Computed values

When a free-standing (111) film of 6 cation layers cut from monoclinic (P21/c) ZrO2 (bare, doped with 2 N for O and 1 O vacancy per 49 Å² cell, dopants in the outermost cation layer) is calculated with one-shot HSE06 on r2SCAN+rVV10 orbitals and geometries (remark: the same calculation in r2SCAN+rVV10 missed its lab check), the dopant segregation energy with respect to the film centre (negative if favourable) is -0.506 eV per N.

When the 6-cation-layer unsupported (101) slab of anatase TiO₂ (space group I41/amd) (2 × 1 lateral supercell, no passivation, N_O ×2 and V_O ×1 per 39 Å² cell, dopants in the second cation plane) is calculated with LDA on r2SCAN+rVV10 geometries (remark: the same calculation in r2SCAN+rVV10 missed its lab check), the dopant segregation energy with respect to the film centre (negative if favourable) is -0.002 eV per N.

We ran r2SCAN on r2SCAN+rVV10 geometries on an isolated slab with 6 metal-atom layers built from bulk P42/nmc Hf₀.₅Zr₀.₅O₂ in the (101) orientation (indexed on a 3.6 × 3.6 × 5.2 Å cell, Hf and Zr in alternate planes, with 2 H2O taken up on each face, doped with 2 N for O and 1 O vacancy per 45 Å² cell, dopants in the outermost cation layer at the face with the higher vacuum level before doping) (remark: the same calculation in r2SCAN+rVV10 missed its lab check) and found that its dopant segregation energy with respect to the film centre (negative if favourable) is -1.451 eV per N.